Calculated properties

trigonal Ta₃NbV₆Ge₂ (P3m1, trigonal); r²SCAN; bulk modulus 197 GPa
cubic Ba₆ZrO₈ (Fm-3m, cubic); r2SCAN+rVV10; E_form -3.05 eV per atom